DFT results

trigonal AlInScN3 [#156], external pressure of 2 GPa; DD-PBE0; calculated band gap 2.58 eV